DFT results

Compound	Space group	Case	Theory	Distance from the Pd atom to its nearest neighbour, N (charge +4) [Å]	Displacement of the Pd atom from the lattice site (charge +4) [Å]	Distance from the Pd atom to its nearest neighbour, N (charge +3) [Å]	Displacement of the Pd atom from the lattice site (charge +3) [Å]	Distance from the Pd atom to its nearest neighbour, N (charge +2) [Å]	Displacement of the Pd atom from the lattice site (charge +2) [Å]
Al7BN8	Cm	Pd at the Al position, alloy with ordered site occupancy, 4b crystallographic site with 4 adjacent nitrogen atoms, 1.90 Å away on average	DD-RSH-CAM	1.99	0.36	2.02	0.30	2.05	0.33